DFT results

According to DFT-r2SCAN, Sr₆CdZr(BO₃)₆ [R-3] has a Debye sound velocity of 3.37 km/s, a maximum sound velocity over all directions of 6.14 km/s, a speed of the slowest acoustic mode in its slowest direction of 2.61 km/s, a characteristic acoustic impedance of the polycrystalline material of 24.3 MRayl and a Cahill–Watson–Pohl κL,min at room temperature of 1.04 W m⁻¹ K⁻¹.
According to r²SCAN+rVV10, CdZnGe₂P₄ [I-4] has a Debye sound velocity of 3.55 km/s, a maximum sound velocity over all directions of 6.04 km/s, a speed of the slowest acoustic mode in its slowest direction of 2.60 km/s, a characteristic acoustic impedance of the polycrystalline material of 25.1 MRayl and a Cahill–Watson–Pohl κL,min at room temperature of 0.80 W m⁻¹ K⁻¹.
At the DFT-r2SCAN level, LuOF [P21/c] shows a Debye sound velocity of 2.97 km/s, a maximum sound velocity over all directions of 5.50 km/s, a speed of the slowest acoustic mode in its slowest direction of 2.04 km/s, a characteristic acoustic impedance of the polycrystalline material of 44.4 MRayl and a Cahill–Watson–Pohl κL,min at room temperature of 0.92 W m⁻¹ K⁻¹.
At the DFT-r2SCAN level, InAlO₃ [P6₃/mmc] shows a Debye sound velocity of 4.59 km/s, a maximum sound velocity over all directions of 7.91 km/s, a speed of the slowest acoustic mode in its slowest direction of 3.70 km/s, a characteristic acoustic impedance of the polycrystalline material of 44.4 MRayl and a Cahill–Watson–Pohl κL,min at room temperature of 1.38 W m⁻¹ K⁻¹.